Simulation summary

trigonal Ba$_2$NiPdO$_6$ (P-3m1)
functional: PBEsol+U
average electron effective mass: 2.60 mₑ

triclinic Lu$_4$Se$_5$S (P-1)
functional: DFT-r2SCAN
remark: doubtful
average electron effective mass: 0.42 mₑ

orthorhombic Cs$_2$CaICl$_3$ (Immm)
functional: DFT-PBEsol
average electron effective mass: 0.42 mₑ

BaMgCu2V2O8 (P-3)
functional: DFT-PBEsol
remark: doubtful
average electron effective mass: 5.84 mₑ

tetragonal K$_2$MnF$_2$Cl$_4$ (I4/mmm)
functional: DFT-PBEsol
average electron effective mass: 1.03 mₑ

rhombohedral Sc$_2$InAlN$_4$ (R3m)
functional: optB88-vdW
average electron effective mass: 0.46 mₑ

LiTiRuP (F-43m)
functional: AM05
average electron effective mass: 0.66 mₑ

monoclinic Ga$_3$InAsSb$_2$P (Pm)
functional: HSEsol
remark: doubtful: the cell isn't fully relaxed
average electron effective mass: 0.06 mₑ

tetragonal SrPb$_3$O$_4$ (I4mm)
functional: DFT (LDA)
remark: doubtful: it relaxed to a cell whose proportions differ from the given one's by over 8%
average electron effective mass: 0.41 mₑ

BaInAlTe4 (P4/nbm)
functional: DFT-PBEsol
average electron effective mass: 0.22 mₑ

monoclinic Au$_2$Al$_2$Se$_3$Te (C2)
functional: WC
average electron effective mass: 0.13 mₑ

cubic MgHfIrTl (F-43m)
functional: TM
average electron effective mass: 1.04 mₑ